Simulation summary

Crystal	Symmetry	Theory	Remark	Formation energy referenced to the Cm phases of Ge$_2$Sb$_2$Te$_5$ and Ge$_2$Bi$_2$Te$_5$ [meV per atom]
BiGe$_2$SbTe$_5$	Cm	PBEsol	doubtful: the k-mesh, or the interpolation on it, may be too coarse	1.772